Calculated properties

[r2SCAN+rVV10] C14H20MnN2O10 in No. 2: hole mass 2° off the a-axis = 6.4 m_e, hole mass 13° off the c-axis = 41 m_e
[r2SCAN meta-GGA] Ba3ZrTa4O15 in No. 127: mh* along c = 0.21 m_e
[r2SCAN meta-GGA] Lu2MnO2Se2 in No. 115: effective mass of holes in the a–b plane = 0.74 m_e
[r2SCAN+rVV10] Te2O3F3 in R-3: effective mass of holes in the a–b plane = 14 m_e, mh* along c = 31 m_e